Calculations on one impact of a neutral 25 eV Xe atom on surface obtained by adding 13.5 F atoms per nm² to pristine Si(100) with tilted dimers in p(2×2) order (incident at 0° to the surface normal, trajectory 0.72 Å from F (height 1.0 Å above the top) and 1.81 Å from Si (depth 0.2 Å below the top), 0 K slab, snapshot at peak projectile force) with r²SCAN+rVV10 on r²SCAN geometries (remark: not checked against measurements; one trajectory, not a mean) yield a potential energy relative to the slab at rest and the projectile at infinity of 5.12 eV. With r²SCAN+rVV10 on r²SCAN geometries, we obtain for one impact of a neutral 25 eV He atom on restructured model of amorphous Si3N4 containing NH2 and NH (incident along the normal, aimed at a point 0.1 Å from the highest Si atom, on a line that passes 0.60 Å from H 0.7 Å above the top and 0.66 Å from N at the top, slab at 0 K, at the moment of the greatest force on the projectile) (remark: not checked against measurements; one trajectory, not a mean; a learned potential made the glass) a potential energy relative to the slab at rest and the projectile at infinity of 10.68 eV. With RPBE on r²SCAN geometries, we obtain for one impact of a neutral 25 eV F atom on free-standing SLG (incident along the normal, aimed at a point 0.1 Å from the highest C atom, on a line that passes 0.10 Å from C at the top and 1.36 Å from C at the top, slab at 0 K, at the moment of the greatest force on the projectile) (remark: not checked against measurements; one trajectory, not a mean) a potential energy relative to the slab at rest and the projectile at infinity of 14.76 eV. Calculations on one impact of a neutral 50 eV Ar atom on bare amorphous Al2O3 (incident along the normal, aimed at a point 0.1 Å from the highest Al atom, on a line that passes 0.10 Å from Al 0.5 Å below the top and 1.69 Å from O at the top, slab at 0 K, at the moment of the greatest force on the projectile) with r²SCAN+rVV10 on r²SCAN geometries (remark: not checked against measurements; one trajectory, not a mean; a learned potential made the glass) yield a potential energy relative to the slab at rest and the projectile at infinity of 24.26 eV.